Calculated properties

copper thiophosphate (Pc, monoclinic) by PET-OMAD-S (machine-learned potential) → formation energy -0.21 eV/atom
CdHgPCl (Pmm2, orthorhombic), ε_biax = -2.4% in the (010) plane by PBEsol+D3 → theoretical band gap 0.70 eV
full-Heusler MoCo2Ge by DFT (PBEsol) (remark: doubtful) → density 9.688 g/cm³, mean distance to the nearest neighbour 2.517 Å, lattice constant a 5.813 Å, mean distance from the Mo site to its 8 nearest neighbours 2.517 Å
WMo3S6Te2 (Imm2, orthorhombic), ε_biax = -3% in the (010) plane by r2SCAN+rVV10 (remark: doubtful: the gap is so narrow that the bands may be inverted) → hole mass (harmonic mean over directions) 1.568 m_e
Sr3PBi (Pm-3m, cubic) by CHGNet 0.3.0 (machine-learned potential) → volume 38.3 Å³/atom
Mg4Ge2SnSiN8 (P1, triclinic), shear strain of +2.25% between the [001] and [100] directions by r2SCAN+rVV10 → theoretical smallest direct gap 2.894 eV
VPtS2Se2 (P-3m1, trigonal) by PBE+D3(BJ) → net magnetic moment 0.18 μB/atom
Mg4TeO7 (F-43m, cubic), under biaxial strain of -3.6% in the (001) plane, other dimensions fixed by DFT (PBEsol) → energy relative to the unstrained cell 30.64 meV/atom, mean in-plane stress, positive in tension -10.74 GPa
Si3GeO8 (P2, monoclinic) by PBEsol+U → hole mass (harmonic mean over directions) 1.054 m_e
SnHgSTe (Pmm2, orthorhombic) by DFT (r2SCAN) → theoretical band gap 0.00 eV
Ca2FeIn2O6 (C2/m, monoclinic) by DFT (r2SCAN) → net magnetic moment 0.00 μB/atom
Mo4FeSe8 (F-43m, cubic) by DFT (PBE) → density of states within about 0.4 eV of the Fermi level 0.741 states/eV per atom, spin polarisation near the Fermi level -15.83 %, largest spin moment on one atom 3.252 μB
β-germanium nitride (P63/m, hexagonal), [0001] axis strained uniaxially by +3% by MS2 → theoretical smallest direct gap 2.100 eV
silica (I41/amd, tetragonal), under biaxial strain of +4.5% in the (100) plane, other dimensions fixed by revPBE → energy relative to the unstrained cell 51.38 meV/atom, mean in-plane stress, positive in tension 18.57 GPa
InBPSb (R3m, rhombohedral), under 6 GPa by MACE-MPA-0 (machine-learned potential) → lowest optical phonon at the zone centre (negative if imaginary) 61.32 cm⁻¹
SrAuSi3 (I4mm, tetragonal), ε_biax = +1.5% in the (001) plane by DFT (r2SCAN) (remark: without LO-TO splitting) → highest zone-center phonon frequency 353 cm-1
CoAg (Pm-3m, cubic) by DFT (PBE) (remark: doubtful) → mean Fermi velocity 2.811 10⁵ m/s
Mg5CdO6 (Cm, monoclinic) by DFT (PBEsol) → volume 11.8 Å³/atom
manganite (HMnO2), shear strain of +2.25% between the [100] and [010] directions by DFT (PBE) → largest spin moment on one atom 3.809 μB
Hf2Ti2N3 (R3m, rhombohedral), using the Hf2Zr2N3 cell parameters by DFT (PBEsol) → density of states within about 0.2 eV of the Fermi level 0.717 states/eV per atom
RuCo2NiSi8 (Cmmm, orthorhombic), under 10 GPa by DFT (PBEsol) → longest distance from Si to its first shell of neighbours 2.922 Å, change in volume -4.687 %
NbTe2 (R3m) by rev-vdW-DF2 → density of states within about 0.2 eV of the Fermi level 0.937 states/eV per atom, mean Fermi velocity 2.487 10⁵ m/s
CoPdSi (F-43m, cubic) by PET-OMat-S (machine-learned potential) → lowest optical phonon at the zone centre (negative if imaginary) 229.0 cm⁻¹
Mg3Zn3SSe5 (Cm, monoclinic), ε_biax = +2.25% in the (001) plane by DFT (r2SCAN) → lattice constant a 7.193 Å, lattice constant b 12.46 Å, lattice constant c 6.992 Å, density 3.925 g/cm³, mean distance to the nearest neighbour 2.476 Å, shortest distance from Zn to its first shell of neighbours 2.424 Å